DFT results

Ta substituting for Ti at the (011) twin boundary in C54 TiSi2, 3.53 solute atoms per nm², with a the shortest axis and c the longest by r²SCAN (remark: the solute's site lies off the boundary plane) => shortest Ta-Si contact 2.52 angstrom, Q_Bader of solute Ta 0.86 e, change in grain boundary normal expansion with respect to the clean boundary 0.03 angstrom